Ni2In-type BaF2 / DFT (r2SCAN) / mass density 5.78 g/cm³ / ΔE vs. competing phases 95 meV/atom / cohesive energy E_c 5.33 eV per atom [experiment: BaF2 (Fm-3m): density 4.89 g/cm³ (undoped), cohesive energy 5.31 eV per atom (heats of formation)]
PbBi4S7(010) surface [Cm, monoclinic] / r2SCAN+rVV10 / E_surf 0.60 J/m²
Cd2GeS4(101) surface [I-42m, tetragonal] / HSE06, as a correction to r2SCAN+rVV10 / ionization energy I from DFT-HSE06 7.20 eV / HSE06 electron affinity of the most stable surface 3.99 eV
CrF3 [R-3c, rhombohedral] / r2SCAN+rVV10 / maximum atomic magnetic moment μ_max 2.37 μB / saturation magnetisation μ_0M_s 0.00 T / E(lowest non-FM order) − E(FM) -9 meV per magnetic atom [experiment: ordered moment 3 μB (rhombohedral VF3 type, for Cr, neutron diffraction)]